crystal  case  functional  local spin population from Voronoi analysis [electrons]
c-silicon  Mn(i), charge 0, spin 3/2, about C3v symmetry, nucleus: Mn with 10 Si at 2.42 to 2.79 Å, part of the defect and with the most spin  PBEsol on HSE06 geometries  2.728